{"formula": "Hf2ZrSiC4", "sg": "P3m1", "case": "(11-20) surface, 7.0 Å film", "xc": "DFT-r2SCAN", "surface energy [J/m^2]": 1.79}
{"formula": "Ta2CN (110)", "sg": "Cmc2_1", "case": "film 12.4 angstroms in thickness", "xc": "DFT-HSE06", "remark": "doubtful: it includes the strain energy of another functional's geometry", "surface energy [J/m^2]": 2.90}
{"formula": "Rb2NaMnF6 (100)", "sg": "I4/mmm", "case": "film 5.9 angstroms in thickness", "xc": "HISS", "remark": "doubtful: it includes the strain energy of another functional's geometry", "surface energy [J/m^2]": 0.39}
{"formula": "Zr2PtNiGe4", "sg": "Pm", "xc": "DFT-r2SCAN", "electronic density of states near the Fermi level (within about 0.4 eV) [states/eV per atom]": 0.419}